Calculated properties

When CuScSi (space group P-62m) is calculated with DFT (r2SCAN), the shear modulus is 84 GPa and the Young's modulus is 204 GPa.
When TlPtLaH2 (space group P63/mmc) is calculated with DFT (r2SCAN), the shear modulus is 35 GPa and the Young's modulus is 93 GPa.
We ran DFT (r2SCAN) on Y2Ra2O5 (space group Pbam) and found that its shear modulus is 38 GPa and its Young's modulus is 99 GPa.
When CuPt-ordered GaAlAs2 (space group R3m) is calculated with r²SCAN+rVV10, the shear modulus is 46 GPa and the Young's modulus is 115 GPa.
When Be2MgAs2 (space group P-3m1) is calculated with r²SCAN+rVV10, the shear modulus is 54 GPa and the Young's modulus is 132 GPa.
We ran DFT (r2SCAN) on Ga2NaKO4 (space group I-4) and found that its shear modulus is 31 GPa and its Young's modulus is 81 GPa.
We ran DFT (r2SCAN) on Zn2HgMgS4 (space group I-42m) and found that its shear modulus is 25 GPa and its Young's modulus is 66 GPa.
We ran DFT (r2SCAN) on NaK2Cl3 (space group P-3m1) and found that its shear modulus is 12 GPa and its Young's modulus is 29 GPa.
We ran r²SCAN+rVV10 on ScV3O9 (space group P21) and found that its shear modulus is 70 GPa and its Young's modulus is 180 GPa.
When Sc3Ni2Al4 (space group P-6) is calculated with DFT (r2SCAN), the shear modulus is 60 GPa and the Young's modulus is 152 GPa.
We ran DFT (r2SCAN) on AgTa3O8 (space group Ibam) and found that its shear modulus is 88 GPa and its Young's modulus is 233 GPa.
When Heusler GaNbCo2 is calculated with r²SCAN+rVV10, the shear modulus is 102 GPa and the Young's modulus is 264 GPa.